Simulation summary

scheelite-type BaMoO4
functional: evGW0
computed bandgap: 6.96 eV
observed: optical gap 4.3 eV (scheelite, powder, solid-state synthesis at 900 C, crystallite size 154 nm, UV-Vis absorption)

Hf2Ti3Si4 [P2_1/c], sulfur interstitial defect
functional: DFT (r2SCAN)
single-atom sulfur binding energy in the host: -1.76 eV
partial atomic volume of a single added S atom: 17.6 Å³
change in total magnetization of the cell upon insertion of one S atom: 0.00 μ_B

Sr15Ni16ZrO48 [P1]
functional: r²SCAN+U
bulk elastic modulus: 87 GPa

Zr6As2O [C2/m], carbon interstitial defect
functional: DFT (r2SCAN)
single-atom carbon binding energy in the host: 2.26 eV
partial atomic volume of a single added C atom: 3.7 Å³
change in total magnetization of the cell upon insertion of one C atom: 0.00 μ_B

GaSb3O6 [Cmc21]
functional: hybrid DFT (HSE06)
computed bandgap: 3.99 eV

Be2SnSiP4 [I-4], (001) surface
functional: DFT (r2SCAN)
surface energy: 1.22 J m-2

Sr2Pd2Si [C2/c]
functional: r²SCAN+rVV10
equilibrium crystal shape (ECS) elongation: 1.13
Wulff shape flatness: 1.02
largest {hkl} Wulff area fraction: 22 %
Wulff-shape surface energy Σγ_hkl A_hkl/ΣA_hkl: 0.87 J m-2
E_form (5 nm NP): -0.531 eV/atom
sphericity (Wulff construction): 0.95

Y4In2O9 [P2_1/c]
functional: hybrid DFT (HSE06)
computed bandgap: 3.75 eV